When HgP in C2/m is calculated with rev-vdW-DF2, the net moment is 0.0 μB/atom.
When Ir3InGa2 in P4/mmm is calculated with r2SCAN, the net moment is 0.0 μB/atom.
When MgMnTe2 in P-4m2 is calculated with r²SCAN+rVV10, the net moment is 0.0 μB/atom.
When Ti6InBi in Amm2 is calculated with r2SCAN, the net moment is 0.0 μB/atom.
When Li2AuSn in F-43m is calculated with r2SCAN, the net moment is 0.0 μB/atom.
We ran r2SCAN on ZrVTc2 in Fm-3m and found that its net moment is 0.0 μB/atom.
When RbAg3Te2 in C2/m is calculated with r²SCANh, the net moment is 0.0 μB/atom.
When lithium strontium orthosilicate in P3121 is calculated with HSE06, the net moment is 0.0 μB/atom.
We ran r2SCAN on ordered Mg2In2.5Ga0.5 in P-1 and found that its net moment is 0.0 μB/atom.
We ran r2SCAN on LaAl11 in I41/amd and found that its net moment is 0.0 μB/atom.
When KCuPdSe5 in P21/m is calculated with r²SCAN+rVV10, the net moment is 0.0 μB/atom.
We ran r2SCAN on orthorhombic dicalcium stannide and found that its net moment is 0.0 μB/atom.
We ran HSE06 on Rb2ZnSnS4 in I-4 and found that its net moment is 0.0 μB/atom.
When La2BiMn6Rh7O24 in R-3 is calculated with HSE06, the net moment is 0.0 μB/atom.
We ran r²SCAN+rVV10 on ZrGe3 in Cmcm and found that its net moment is 0.0 μB/atom.
When ordered Hg0.75Cd0.25Te in P-43m is calculated with r²SCAN+rVV10, the net moment is 0.0 μB/atom.
We ran r2SCAN on MgTi2N3 in Pnma and found that its net moment is 0.0 μB/atom.
When Tm3N2 in P-3m1 is calculated with r²SCAN+D4 (remark: 4f moments left out), the net moment is 0.0 μB/atom.
We ran r2SCAN on Sc2Ni3P4 in Cmce and found that its net moment is 0.0 μB/atom.
We ran r2SCAN on Ta2Nb6W in P-1 and found that its net moment is 0.0 μB/atom.
When AgAlTeS in Cc is calculated with r2SCAN, the net moment is 0.0 μB/atom.
When chalcopyrite cadmium silicon diarsenide in I-42d is calculated with HSE06+D3, the net moment is 0.0 μB/atom.
We ran r2SCAN on Mo2GaC MAX phase and found that its net moment is 0.0 μB/atom.
When Ag16Cu8AuP7Se32 in P1 is calculated with r2SCAN, the net moment is 0.0 μB/atom.